First-principles data

Crystal	Symmetry	System	Method	Result
ZnBiSb	P41212	temperature: 600, bands: hse06, carriers: electrons, doping: 19	strained cells' levels (r2SCAN, without spin-orbit coupling)	deformation potential constant E1 for electrons 1.3 eV
Sc5MoTcC7	Amm2	-	GGA-PBEsol	shear elastic modulus 103 GPa; Young's modulus E 259 GPa
GaGeO2N	C2/m	-	r²SCAN	net magnetic moment μ 0.00 μB per atom
Hf4NbTe4	I4/m	-	r2SCAN+rVV10	crystal density 10.32 g/cm3; cohesive energy Ec 5.60 eV per atom; N(EF) 0.408 per eV per atom
MgTa2O4	Pnnm	-	r²SCAN	shear elastic modulus 131 GPa; Young's modulus E 320 GPa
(NO)(PF6)	P1	-	the Bethe-Salpeter equation for an X-ray absorption spectrum (on r2SCAN's bands)	σ_abs at the first O K-edge XAS peak (BSE) 9.92 Mb
Y2MnTe7	Cmcm	-	r2SCAN+rVV10	crystal density 6.15 g/cm3; signed distance to the hull of all other phases (positive above) 6 meV per atom; cohesive energy Ec 3.94 eV per atom; N(EF) 0.15 per eV per atom
NaSnBi3	P21/m	-	r²SCAN	heat of formation -0.09 eV per atom
SrPbDyTaO6	P21/c	temperature: 300	r²SCAN	κph ∥ c (300 K, BTE, r2SCAN) 1.43 W/mK
Cs16NaLi7Ta8O32	P1	(10-1) face	r²SCAN	surface energy σ 0.22 J m-2
Li2GeS3	P61	-	r2SCAN, averaged at 300 K, over all directions	avg. mh* 1.55 m_0
BaRe2O8	P-3	-	G0W0@r2SCAN (with r2SCAN's spin-orbit coupling added)	calculated G0W0+SOC direct band gap 7.73 eV; lowest direct bandgap relative to the fundamental bandgap (one-shot GW with spin-orbit interaction) 0.03 eV